[GGA-PBEsol] Y4As3P in Pm-3m: density = 5.441 g/cc, mean nearest-neighbour (NN) spacing = 2.857 angstrom, a = 5.714 angstrom, mean As–neighbor distance (6 nearest neighbors) = 2.857 angstrom, mean P–neighbor distance (6 nearest neighbors) = 2.857 angstrom